Calculated properties

Compound & System & Method & Te 5p component of the MO hosting the attached electron after geometry relaxation of the anion [%] & O 2p component of the MO hosting the attached electron after geometry relaxation of the anion [%] & N 2p component of the MO hosting the attached electron after geometry relaxation of the anion [%] & Root-mean-square orbital radius r$_{rms}$ of the excess electron (relaxed anion) [angstrom] \\
\hline
gaseous Te(NH2)(OtBu) & name: amido(tert-butoxo)tellurium & ωB97M-V//ωB97X-D3(BJ) & 58 & 17 & 17 & 2.0 \\